When AlInO<sub>3</sub> (R3m) (3 GPa) is calculated with r2SCAN, the lowest ω<sub>opt</sub>(Γ) (< 0 if imaginary) is 191.1 cm-1, the Tr(κ<sub>L</sub>)/3 at 300 K is 33.98 W/m-K, the 300 K lattice thermal conductivity (LTC) transverse to the c axis is 36.39 W/m-K, the lattice thermal conductivity parallel to c (300 K) is 29.17 W/m-K and the orientation-averaged phonon thermal conductivity at 300 K for isotopically pure material is 34.05 W/m-K.